Q: What does rev-vdW-DF2 give for a (201)-oriented surface of cubic AlPd in #198 (outer planes as cut: Al/Al/Pd/Pd at depths of 0.0/0.3/0.5/0.7 Å) (remark: not checked against measurements)?
A: The E_vac − E_F is 4.61 eV.

Q: What does PBE0-D3(BJ)/SMD//B3LYP-D4 give for the process H₂O + SiH(OH)(GeH₃)₂ → Si(OH)₂(GeH₃)₂ + H₂ in the aqueous phase (pure water as a continuum only, non-dissociated solutes at 1 mol/L) (remark: checked against only a few measurements)?
A: The G(products) − G(reactants) at 25 °C is -67.1 kJ/mol.